First-principles data

Formula & Space group & Method & Magnetic moment per atom [μ_B/atom] \\
\hline
SnBr2 & Pnnm & r2SCAN & 0.0 \\
CsPbBr$_3$ & C2/m & HSEsol & 0.0 \\
Ta4GeTe2 & I4/mmm & PBE & 0.0 \\
Co2P & Pnma & PBE & 0.1 \\